* H-passivated Si(100)-2×1 with each dimer atom bonded to one H, reaction Si-H* + Hf(MeCp)2Me2 → Si-Hf(MeCp)2Me* + CH4 (Hf(MeCp)2Me2 = dimethylbis(methylcyclopentadienyl)hafnium), 1.18 nm² cell, gas at 10 Pa: transition-state theory on rev-vdW-DF2//r2SCAN+rVV10 (remark: this method missed its lab check on sticking probabilities; crowded by its periodic images) Arrhenius activation energy of the reaction from the adsorbed state (250 °C) 0.97 eV, log10 of the rate constant of the reaction from the adsorbed state in s⁻¹ (250 °C) 2.4
* amorphous SiO2 with 4.1 OH per 100 Å² of surface, reaction O-H* + Ru(EtCp)2 → O-Ru(EtCp)* + EtCpH (Ru(EtCp)2 = bis(ethylcyclopentadienyl)ruthenium) at a full inhibitor layer of 2,2,6,6-tetramethyl-3,5-heptanedione (enol) (bound by Hthd + OH* → C11H19O2* + H2O; 1.4 per nm²), 1.45 nm² cell, gas at 10 Pa: transition-state theory on r2SCAN+rVV10 (remark: not checked against measurements; one patch of a glass that a learned potential made; the reference layer relaxed to a lower form; the slab has a lower form; with estimated vibrations) Arrhenius activation energy of the reaction from the adsorbed state (250 °C) 3.23 eV, log10 of the prefactor of the reaction from the adsorbed state in s⁻¹ (250 °C) 11.1, log10 of the rate constant of the reaction from the adsorbed state in s⁻¹ (250 °C) -20.1, log10 of the reverse rate constant in s⁻¹ (250 °C) 5.8, Arrhenius activation energy of desorption of the gaseous product (250 °C) 1.31 eV, log10 of the prefactor of desorption of the gaseous product in s⁻¹ (250 °C) 17.7
* hydroxylated monoclinic ZrO2(-111), with 4.5 bridging OH per nm², reaction O-[C3H9Si]* + MoO2Cl2 → O-MoO2Cl* + [C3H9Si]Cl at a full inhibitor layer of (dimethylamino)trimethylsilane (bound by SiMe3(NMe2) + H* → SiC3H9* + C2H7N; 3.0 per nm²), 1.33 nm² cell, gas at 10 Pa: transition-state theory on optB88-vdW//r2SCAN+rVV10 (remark: not checked against measurements; from a constrained structure, not a true saddle; the top may be a constrained point on the way into the layer; with estimated vibrations) Arrhenius activation energy of the reaction from the adsorbed state (400 °C) 1.01 eV, log10 of the rate constant of the reaction from the adsorbed state in s⁻¹ (400 °C) 3.4, log10 of the reverse rate constant in s⁻¹ (400 °C) -0.2, log10 of the reaction probability per collision (400 °C) -11.2
* bare Cu(111), reaction Ru(tmm)(CO)3 → Ru(tmm)(CO)2* + CO* (Ru(tmm)(CO)3 = tricarbonyl(trimethylenemethane)ruthenium) at a full inhibitor layer of 1,3-dimethylimidazol-2-ylidene (bound by IMe → C5H7N2* + ½ H2; 3.4 per nm²), less one molecule per cell,, 1.48 nm² cell, gas at 10 Pa: transition-state theory on r2SCAN+rVV10 (remark: not checked against measurements; the inhibitors move aside, over an unknown barrier; with estimated vibrations) Arrhenius activation energy of the reaction from the adsorbed state (250 °C) 0.60 eV, log10 of the prefactor of the reaction from the adsorbed state in s⁻¹ (250 °C) 13.0, log10 of the rate constant of the reaction from the adsorbed state in s⁻¹ (250 °C) 7.3, log10 of the reverse rate constant in s⁻¹ (250 °C) 7.5, log10 of the forward rate per site in s⁻¹, ignoring the reverse reaction (250 °C) -1.6
* bare Pt(111), reaction MoO2Br2 → MoO2Br* + Br*, 1.07 nm² cell, gas at 10 Pa: transition-state theory on r2SCAN+rVV10 (remark: this method missed its lab check on sticking probabilities; its electronic state is in doubt; the adsorbed molecule has a nearly broken bond) Arrhenius activation energy of the reaction from the adsorbed state (250 °C) 0.92 eV, log10 of the prefactor of the reaction from the adsorbed state in s⁻¹ (250 °C) 12.7, log10 of the rate constant of the reaction from the adsorbed state in s⁻¹ (250 °C) 3.9, log10 of the forward rate per site in s⁻¹, ignoring the reverse reaction (250 °C) 3.7
* a-Si3N4 with 4.3 NH2/nm² and 4.3 NH/nm², reaction RuCpEt(CO)2 → RuC9H10O2* (in which the surface's Si-N bond parts; RuCpEt(CO)2 = dicarbonyl(cyclopentadienyl)(ethyl)ruthenium), 1.16 nm² cell, gas at 10 Pa: transition-state theory on rev-vdW-DF2//r2SCAN+rVV10 (remark: this method missed its lab check on sticking probabilities; its edge-sharing tetrahedra may be unusually reactive; one patch of a glass that a learned potential made; the slab has a lower form) Arrhenius activation energy of the reaction from the adsorbed state (250 °C) 1.07 eV, log10 of the rate constant of the reaction from the adsorbed state in s⁻¹ (250 °C) 0.8, log10 of the reverse rate constant in s⁻¹ (250 °C) 2.3, log10 of the forward rate per site in s⁻¹, ignoring the reverse reaction (250 °C) -7.0
* H-passivated Ge(100)-2×1 with each dimer atom bonded to one H, reaction Ge-H* + GeH4 → Ge-GeH3* + H2, 1.28 nm² cell, gas at 10 Pa: transition-state theory on rev-vdW-DF2//r2SCAN+rVV10 (remark: this method missed its lab check on sticking probabilities; other bonds change too) Arrhenius activation energy of the reaction from the adsorbed state (250 °C) 1.53 eV, log10 of the rate constant of the reaction from the adsorbed state in s⁻¹ (250 °C) -2.6, log10 of the reverse rate constant in s⁻¹ (250 °C) -8.6, log10 of the reaction probability per collision (250 °C) -15.8
* amorphous Ta2O5 with 4.7 OH per 100 Å² of surface, reaction C6H6N* + H2O → aniline + OH* at a full inhibitor layer of aniline (bound by aniline + OH* → C6H6N* + H2O; 3.9 per nm²), 1.27 nm² cell, gas at 10 Pa: transition-state theory on rev-vdW-DF2//r2SCAN+rVV10 (remark: r2SCAN+rVV10 missed its lab check on layers' densities and losses; one patch of a glass that a learned potential made; the slab has a lower form) Arrhenius activation energy of the reaction from the adsorbed state (250 °C) 0.47 eV, log10 of the rate constant of the reaction from the adsorbed state in s⁻¹ (250 °C) 7.8, log10 of the reverse rate constant in s⁻¹ (250 °C) 4.6, Arrhenius activation energy of desorption of the gaseous product (250 °C) 1.08 eV, log10 of the rate constant of desorption of the gaseous product in s⁻¹ (250 °C) 7.8, log10 of the reaction probability per collision (250 °C) -1.8
* amorphous HfO2 with 6.7 OH per 100 Å² of surface, reaction O-H* + HfCl4 → O-HfCl3* + HCl at a full inhibitor layer of iodoethane (bound by EtI → C2H5* + I*; 1.7 per nm²), 1.19 nm² cell, gas at 10 Pa: transition-state theory on optB88-vdW//r2SCAN+rVV10 (remark: not checked against measurements; one patch of a glass that a learned potential made; with estimated vibrations) Arrhenius activation energy of the reaction from the adsorbed state (250 °C) 1.06 eV, log10 of the rate constant of the reaction from the adsorbed state in s⁻¹ (250 °C) 2.9, log10 of the reverse rate constant in s⁻¹ (250 °C) 9.4, log10 of the reaction probability per collision (250 °C) -0.1
* bare Ru(0001), reaction AlMe2(OiPr) → AlMe(OiPr)* + Me* (AlMe2(OiPr) = isopropoxodimethylaluminium) at a full inhibitor layer of acetylacetone (enol) (bound by Hacac → C5H7O2* + ½ H2; 2.5 per nm²), less one molecule per cell,, 1.57 nm² cell, gas at 10 Pa: transition-state theory on r2SCAN+rVV10 (remark: not checked against measurements; with estimated vibrations) Arrhenius activation energy of the reaction from the adsorbed state (250 °C) 0.19 eV, log10 of the prefactor of the reaction from the adsorbed state in s⁻¹ (250 °C) 13.1, log10 of the rate constant of the reaction from the adsorbed state in s⁻¹ (250 °C) 11.2, log10 of the reaction probability per collision (250 °C) 0.0
* clean tungsten (110) surface, reaction Ru(tmm)(CO)3 → C7H5O3Ru* + H* (by C-H scission; Ru(tmm)(CO)3 = tricarbonyl(trimethylenemethane)ruthenium) at a full inhibitor layer of trimethoxy(propyl)silane (bound by Si(nPr)(OMe)3 → SiC5H13O2* + CH2O* + ½ H2; 2.0 per nm²), less one molecule per cell,, 1.48 nm² cell, gas at 10 Pa: transition-state theory on optB88-vdW//r2SCAN+rVV10 (remark: not checked against measurements; the reference layer relaxed to a lower form; with estimated vibrations) Arrhenius activation energy of the reaction from the adsorbed state (250 °C) 0.25 eV, log10 of the rate constant of the reaction from the adsorbed state in s⁻¹ (250 °C) 10.7, log10 of the reverse rate constant in s⁻¹ (250 °C) 5.7, log10 of the reaction probability per collision (250 °C) 0.0
* amorphous Si2N2O slab bearing NH2 (1.7 nm⁻²), OH (3.4 nm⁻²) and NH (3.4 nm⁻²), reaction O-H* + MoCl5 → O-MoCl4* + HCl at a full inhibitor layer of (dimethylamino)trimethylsilane (bound by SiMe3(NMe2) + H* → SiC3H9* + C2H7N; 2.5 per nm²), less one molecule per cell,, 1.18 nm² cell, gas at 10 Pa: transition-state theory on HSE06-D3(BJ)//r2SCAN+rVV10 (remark: not checked against measurements; an unconfirmed saddle; its edge-sharing tetrahedra may be unusually reactive; its electronic state is in doubt; one patch of a glass that a learned potential made; the slab has a lower form; with estimated vibrations) Arrhenius activation energy of the reaction from the adsorbed state (400 °C) 0.35 eV, log10 of the rate constant of the reaction from the adsorbed state in s⁻¹ (400 °C) 6.7
* model native oxide of Cu: Cu2O(100), bridging OH coverage 5.6 per nm², reaction [C2H3O2]* + Ru(tmm)(CO)3 → [C2H3O2]Ru(tmm)(CO)2* + CO (Ru(tmm)(CO)3 = tricarbonyl(trimethylenemethane)ruthenium) at a full inhibitor layer of acetic acid (bound by AcOH + OH* → C2H3O2* + H2O; 5.6 per nm²), 1.43 nm² cell, gas at 10 Pa: transition-state theory on rev-vdW-DF2//r2SCAN+rVV10 (remark: not checked against measurements; an unconfirmed saddle; with estimated vibrations) Arrhenius activation energy of the reaction from the adsorbed state (250 °C) 1.93 eV, log10 of the rate constant of the reaction from the adsorbed state in s⁻¹ (250 °C) -6.2, log10 of the reverse rate constant in s⁻¹ (250 °C) 6.8, log10 of the reaction probability per collision (250 °C) -21.3
* amorphous Al2O3 with 7.2 OH per nm², reaction O-H* + MoOCl4 → O-MoOCl3* + HCl at a full inhibitor layer of acetylacetone (enol) (bound by Hacac + OH* → C5H7O2* + H2O; 3.6 per nm²), less one molecule per cell,, 1.11 nm² cell, gas at 10 Pa: transition-state theory on r2SCAN+rVV10 (remark: not checked against measurements; from a constrained structure, not a true saddle; one patch of a glass that a learned potential made; the slab has a lower form; with estimated vibrations) Arrhenius activation energy of the reaction from the adsorbed state (400 °C) 0.05 eV, log10 of the prefactor of the reaction from the adsorbed state in s⁻¹ (400 °C) 12.3, log10 of the rate constant of the reaction from the adsorbed state in s⁻¹ (400 °C) 11.9, log10 of the reverse rate constant in s⁻¹ (400 °C) 9.1, log10 of the reaction probability per collision (400 °C) -0.4
* amorphous WO3 with 4.1 OH/nm² (model of the native oxide on W), reaction OH* + H2 → H* + H2O, 1.46 nm² cell, gas at 10 Pa: transition-state theory on HSE06-D3(BJ)//r2SCAN+rVV10 (remark: r2SCAN+rVV10 missed its lab check on barriers; an upper limit; from a constrained structure, not a true saddle; one patch of a glass that a learned potential made; with estimated vibrations) Arrhenius activation energy of the reaction from the adsorbed state (250 °C) 1.62 eV, log10 of the rate constant of the reaction from the adsorbed state in s⁻¹ (250 °C) -3.4, log10 of the reaction probability per collision (250 °C) -16.4
* clean iridium (111) surface, reaction SiMe3(NMe2) → C5H14NSi* + H* (by C-H scission; SiMe3(NMe2) = (dimethylamino)trimethylsilane), 1.02 nm² cell, gas at 10 Pa: transition-state theory on optB88-vdW//r2SCAN+rVV10 (remark: r2SCAN+rVV10 missed its lab check on sticking probabilities) Arrhenius activation energy of the reaction from the adsorbed state (250 °C) 0.49 eV, log10 of the rate constant of the reaction from the adsorbed state in s⁻¹ (250 °C) 6.9, log10 of the reverse rate constant in s⁻¹ (250 °C) 4.4, log10 of the reaction probability per collision (250 °C) -1.4
* clean (001) surface of C54-TiSi2, reaction MoO2Br2 → MoO2* + Br* + Br* (in which further bonds part too), 1.57 nm² cell, gas at 10 Pa: transition-state theory on optB88-vdW//r2SCAN+rVV10 (remark: r2SCAN+rVV10 missed its lab check on sticking probabilities; a lower path may exist; includes a rearrangement of the surface; its electronic state is in doubt; other bonds change too; the slab has a lower form) Arrhenius activation energy of the reaction from the adsorbed state (250 °C) 0.13 eV, log10 of the rate constant of the reaction from the adsorbed state in s⁻¹ (250 °C) 12.1
* clean molybdenum (110) surface, reaction PhCOOH → C7H5O2* + H* (by O-H scission; PhCOOH = benzoic acid), 1.12 nm² cell, gas at 10 Pa: transition-state theory on rev-vdW-DF2//r2SCAN+rVV10 (remark: this method missed its lab check on sticking probabilities) Arrhenius activation energy of the reaction from the adsorbed state (250 °C) 0.45 eV, log10 of the rate constant of the reaction from the adsorbed state in s⁻¹ (250 °C) 8.6, log10 of the reverse rate constant in s⁻¹ (250 °C) -0.6, log10 of the reaction probability per collision (250 °C) 0.0
* amorphous MoO3 with an OH density of 4.1 nm⁻², as a model of native Mo oxide, reaction O-H* + SiMe3(NMe2) → O-SiMe3* + HNMe2 (SiMe3(NMe2) = (dimethylamino)trimethylsilane), 1.46 nm² cell, gas at 10 Pa: transition-state theory on rev-vdW-DF2//r2SCAN+rVV10 (remark: this method missed its lab check on sticking probabilities; a lower, reacted state exists; an electron probably moves on adsorption; from a constrained structure, not a true saddle; one patch of a glass that a learned potential made; the adsorbed molecule is an ion; with estimated vibrations) Arrhenius activation energy of the reaction from the adsorbed state (250 °C) 0.38 eV, log10 of the rate constant of the reaction from the adsorbed state in s⁻¹ (250 °C) 6.9
* bare TiN(100), reaction MoCl5 → MoCl4* + Cl* at a full inhibitor layer of thiophene (bound by thiophene → C4H3S* + ½ H2; 3.9 per nm²), less one molecule per cell,, 1.78 nm² cell, gas at 10 Pa: transition-state theory on optB88-vdW//r2SCAN+rVV10 (remark: not checked against measurements; with estimated vibrations) Arrhenius activation energy of the reaction from the adsorbed state (400 °C) 0.44 eV, log10 of the rate constant of the reaction from the adsorbed state in s⁻¹ (400 °C) 9.9, log10 of the reverse rate constant in s⁻¹ (400 °C) 8.2